First-principles data

* K2RuBr6 (I4/mmm): r²SCAN+rVV10 theoretical electronic band gap 0.33 eV